Simulation summary

BiTa<sub>2</sub>K<sub>3</sub>O<sub>9</sub> [No. 164]
functional: PBEsol
mean atomic volume: 13.2 A^3/atom

ZnRb<sub>2</sub>GeS<sub>4</sub> [No. 121]
functional: PBEsol
ε<sub>s</sub>: 8.0